Crystal & Symmetry & Case & Theory & Remark & γ_surf [J/m^2] & measured \\
\hline
hexagonal Nb₂CN & P-6m2 & (11-20) slab, 6.0-Å-thick slab & GGA-PBEsol & - & 3.0 & - \\
monoclinic Cd₄S₃Se & Cm & (010) slab, 10.6-Å-thick slab & GGA-PBE & - & 0.3 & - \\
wurtzite aluminum antimonide & - & (11-20) slab, 8.7-Å-thick slab & r²SCAN & - & 0.6 & - \\
orthorhombic GeSi₃O₈ & Cmmm & (010) slab, 9.1-Å-thick slab & PBEsol+D3(BJ) & - & 1.9 & - \\
hexagonal RbLi₄La & P6/mmm & (11-20) slab, 7.8-Å-thick slab & AM05 & - & 0.4 & - \\
monoclinic WGeSn & C2/m & (100) slab, 17.3-Å-thick slab & PET-OMAD-S (machine-learned potential) & - & 1.1 & - \\
cubic zirconium & Fm-3m & (001) slab, 6.7-Å-thick slab & WC & doubtful: it includes the strain energy of another functional's geometry & 1.6 & Zr (α (hcp), P63/mmc): mean surface energy = 1.9 J/m² \\
orthorhombic WIrO₄ & Cmmm & (010) slab, 13.4-Å-thick slab & GGA-PBEsol & - & 1.0 & - \\
monoclinic NiCuAl₂ & Cm & (010) slab, 7.3-Å-thick slab & r²SCAN & doubtful: it includes the strain energy of another functional's geometry & 1.9 & - \\
orthorhombic CdZnSe₂ & Pmc2₁ & (010) slab, 21.6-Å-thick slab & PBEsol+U & doubtful: it includes the strain energy of another functional's geometry & 0.3 & - \\
hexagonal TaNbC₂ & P-6m2 & (11-20) slab, 5.5-Å-thick slab & r²SCAN & doubtful: it includes the strain energy of another functional's geometry & 2.2 & - \\
zinc-blende GaAs & F-43m & (110) surface, 16.3 Å film & DFT-LDA & - & 0.8 & surface energy = 0.87 J/m² ((110) face, fracture energy, fracture experiments) \\
orthorhombic titanium monoboride & Pnma & (001) slab, 4.5-Å-thick slab & GGA-PBEsol & - & 3.3 & - \\
In4AlSb5 & Cm & (010) surface, 4.6 Å film & r²SCAN & - & 0.4 & - \\
monoclinic PdNiSi₂ & P2₁/m & (001) slab, 5.9-Å-thick slab & r²SCAN & - & 1.8 & - \\
AuCuSn2 & P-3m1 & (11-20) surface, 6.3 Å film & PET-OMAD-S (machine-learned potential) & - & 0.8 & - \\